Calculations on a Ti-on-Si substitution (Ti(Si)) in Cu1 O3 Si1 in Pmma (x_Ti = 25%) with rVV10 (remark: not the ground state) yield a total spin magnetic moment of the cell of 4 μ_B and a maximum site-projected spin moment of 0.651 μ_B.

With DFT (PBEsol), we obtain for Pb substituting for Bi in Ba2BiTaO6 in R-3 (1 in 4) (remark: doubtful) a total spin magnetic moment of the cell of 0.407 μ_B and a maximum site-projected spin moment of 0.064 μ_B.

With SCAN+rVV10, we obtain for a Ga-on-Ti substitution (Ga(Ti)) in ordered inverse spinel Zn2TiO4 (sublattice concentration 1/4) (remark: doubtful: the moment doesn't fit the electron count, so bands are partly filled on this k-mesh) a total spin magnetic moment of the cell of 0.556 μ_B and a maximum site-projected spin moment of 0.120 μ_B.

Calculations on a Cd-on-Cu substitution (Cd(Cu)) in Ba3 Cu2 O5 S2 Sc2 in I4/mmm (sublattice concentration 1/4) with SCAN+rVV10 yield a total spin magnetic moment of the cell of 0.999 μ_B and a maximum site-projected spin moment of 0.199 μ_B.